Calculated properties

## NaCa2GaF8 in Cmmm
HSE06 hybrid DFT results
computed band gap: 8.57 eV